First-principles data

With HSE06, we obtain for a (010) slab of RaMg₂S₃ in Immm, orthorhombic (7.8 Å thick film) a theoretical lowest direct bandgap of 2.859 eV.
Calculations on KGeF₃ in P2₁/m, monoclinic with HSE06 yield a theoretical lowest direct bandgap of 5.364 eV.